Simulation summary

MS-B86bl run on MnFe₂Al (space group Fm3̄m, #225), on the lattice of MnFe2Ga finished: electronic DOS in a window of about ±0.2 eV centered on the Fermi energy = 0.223 states/eV per atom, Fermi velocity averaged over the Fermi surface = 1.323 10⁵ m/s, spin polarization near E_F = 94.09 %, largest on-site spin moment = 2.487 Bohr magnetons
GGA-PBEsol run on BeCu₂ (space group I4/mmm, #139) finished: electrical resistivity at 300 K = 4 μΩ cm
PET-OMAD-S (machine-learned potential) run on ordered Ge₀.₂₅Sn₀.₇₅O₂ (space group Pmmm, #47) (remark: without LO-TO splitting) finished: highest optical phonon frequency at Γ = 785 cm-1
MACE-MPA-0 (machine-learned potential) run on TiPt₅P (space group P4/mmm, #123), +0.75% shear strain between [110] and [001] finished: softest optical mode frequency at q = 0 (negative if unstable) = 71.17 cm-1
HSE run on In2Al2PAs3 (space group P3m1) finished: a = 4.121 Å, lattice parameter c = 13.55 Å, volumetric mass density = 4.493 g/cm3, nearest-neighbor distance averaged over all atoms = 2.473 Å, minimum first-shell distance around Al = 2.372 Å, longest Al–X distance (X = first-shell neighbor) = 2.502 Å
r²SCAN run on scandium monogermanide (space group Cmcm, #63) finished: electronic DOS in a window of about ±0.2 eV centered on the Fermi energy = 0.470 states/eV per atom, Fermi velocity averaged over the Fermi surface = 4.775 10⁵ m/s
GGA-PBEsol run on FrRbSe₄ (space group C2/m, #12) finished: avg. NN distance (Se) = 2.362 Å
r²SCAN run on SrCa3Te2S2 (space group Cmmm) finished: longest Sr–X distance (X = first-shell neighbor) = 3.172 Å